{"formula": "Y3InO6", "sg": "R-3, #148", "xc": "r²SCAN", "Y RMS displacement per axis at 0 K [Å]": 0.034, "In RMS displacement per axis at 0 K [Å]": 0.032, "O RMS displacement per axis at 0 K [Å]": 0.055}
{"formula": "Li4SeO5", "sg": "C2/c, #15", "xc": "r²SCAN", "Li RMS displacement per axis at 0 K [Å]": 0.082, "Se RMS displacement per axis at 0 K [Å]": 0.034, "O RMS displacement per axis at 0 K [Å]": 0.056}
{"formula": "Rb3CoO2", "sg": "Pnma", "xc": "r²SCAN", "Rb RMS displacement per axis at 0 K [Å]": 0.057, "Co RMS displacement per axis at 0 K [Å]": 0.050, "O RMS displacement per axis at 0 K [Å]": 0.075}
{"formula": "CaHAsO4·2H2O", "sg": "Cc", "xc": "r2SCAN+rVV10", "Ca RMS displacement per axis at 0 K [Å]": 0.050, "H RMS displacement per axis at 0 K [Å]": 0.138, "As RMS displacement per axis at 0 K [Å]": 0.039, "O RMS displacement per axis at 0 K [Å]": 0.069}
{"formula": "Sm2MnTiO6", "sg": "P21/c, #14", "xc": "r2SCAN+U", "Sm RMS displacement per axis at 0 K [Å]": 0.033, "Mn RMS displacement per axis at 0 K [Å]": 0.041, "Ti RMS displacement per axis at 0 K [Å]": 0.038, "O RMS displacement per axis at 0 K [Å]": 0.056}
{"formula": "Ag2Cu2TiS4", "sg": "I-42m, #121", "xc": "r²SCAN", "Ag RMS displacement per axis at 0 K [Å]": 0.054, "Cu RMS displacement per axis at 0 K [Å]": 0.052, "Ti RMS displacement per axis at 0 K [Å]": 0.041, "S RMS displacement per axis at 0 K [Å]": 0.052}
{"formula": "AlSiSe3", "sg": "P-31m", "xc": "r2SCAN+rVV10", "Al RMS displacement per axis at 0 K [Å]": 0.056, "Si RMS displacement per axis at 0 K [Å]": 0.048, "Se RMS displacement per axis at 0 K [Å]": 0.042}
{"formula": "Sc4GeSe3", "sg": "I4/mmm, #139", "xc": "r²SCAN", "Sc RMS displacement per axis at 0 K [Å]": 0.048, "Ge RMS displacement per axis at 0 K [Å]": 0.039, "Se RMS displacement per axis at 0 K [Å]": 0.040}
{"formula": "Sr2LaIrO6", "sg": "R-3, #148", "xc": "r²SCAN", "Sr RMS displacement per axis at 0 K [Å]": 0.044, "La RMS displacement per axis at 0 K [Å]": 0.033, "Ir RMS displacement per axis at 0 K [Å]": 0.026, "O RMS displacement per axis at 0 K [Å]": 0.063}
{"formula": "TaMnRuSn", "sg": "F-43m, #216", "xc": "r²SCAN", "Ta RMS displacement per axis at 0 K [Å]": 0.027, "Mn RMS displacement per axis at 0 K [Å]": 0.037, "Ru RMS displacement per axis at 0 K [Å]": 0.031, "Sn RMS displacement per axis at 0 K [Å]": 0.030}
{"formula": "BaBiO(BO3)", "sg": "C2/m", "xc": "r²SCAN", "Ba RMS displacement per axis at 0 K [Å]": 0.039, "Bi RMS displacement per axis at 0 K [Å]": 0.033, "B RMS displacement per axis at 0 K [Å]": 0.056, "O RMS displacement per axis at 0 K [Å]": 0.065}
{"formula": "Mn(NO3)2", "sg": "Pa-3", "xc": "r2SCAN+U", "Mn RMS displacement per axis at 0 K [Å]": 0.054, "N RMS displacement per axis at 0 K [Å]": 0.058, "O RMS displacement per axis at 0 K [Å]": 0.074}